[transition-state theory on rev-vdW-DF2//r²SCAN+rVV10 (no better than guessing on published processes)] bare Cu(111) as against amorphous SiO2 with 4.1 × 10¹⁴ OH/cm², initial uptake of (diisopropylamino)silane after the inhibitor butanethiol (100 Pa; a layer with a one-molecule gap in each cell wherever it stays), precursor gas at 10 Pa (remark: this method missed its lab check on sticking probabilities; first steps on ideal surfaces, not a film's selectivity; one patch of a glass that a learned potential made; the reference surface relaxed to a lower form; the slab has a lower form; this approach missed its lab check on selectivity; uptake on Cu(111) may be too high): log10 of the uptake rate on Cu(111) over that on SiO2 (150 °C) = -27.5, log10 of the uptake rate on Cu(111) over that on SiO2 (250 °C) = -22.4